BiSb3Te3 [C2/m], point defect Se_Te (next to 3 Sb), 1 in 18 by rVV10 -> lattice constant a 7.672 Å, length of lattice vector b 4.426 Å, c-axis length 28.39 Å, ⟨d⟩ from the doped site to its 3 NNs 2.901 Å, ΔV_atom/V_atom -0.643 %
In2GaAsSb2 [F222] by DFT-r2SCAN -> lattice constant a 3.177 Å, length of lattice vector b 7.839 Å, c-axis length 23.74 Å, calculated density 6.940 g/cc, ⟨dNN⟩ 2.820 Å, mean Ga–neighbor distance (6 nearest neighbors) 2.943 Å
Sc2Pt2In [P4/mbm] by DFT-r2SCAN -> lattice constant a 7.548 Å, c-axis length 3.342 Å, calculated density 10.38 g/cc, ⟨dNN⟩ 2.772 Å, shortest interatomic distance d_min 2.727 Å
Zn3S2Se [I-4m2], point defect In_Zn (next to 4 S), 1 in 15 by DFT-r2SCAN -> lattice constant a 3.919 Å, c-axis length 16.57 Å, ⟨d⟩ from the doped site to its 4 NNs 2.642 Å, ΔV_atom/V_atom 3.043 %
2H-BaNiO3 [P63/mmc], point defect Pt_Ni, 1 in 6 by DFT-r2SCAN -> lattice constant a 5.656 Å, c-axis length 4.899 Å, ⟨d⟩ from the doped site to its 6 NNs 2.023 Å, ΔV_atom/V_atom 2.667 %
Ba2LaRhO6 [Fm-3m] by DFT-r2SCAN -> lattice constant a 8.556 Å
In5SnSe6 [Cm], far pair by DFT-r2SCAN -> lattice constant a 10.97 Å, length of lattice vector b 8.301 Å, c-axis length 15.12 Å, minimum Sn–Sn separation 4.938 Å
B2 PdCu, point defect Ga_Cu, 6.25% Ga by DFT-r2SCAN -> lattice constant a 2.983 Å, ⟨d⟩ from the doped site to its 8 NNs 2.561 Å, ΔV_atom/V_atom 0.299 %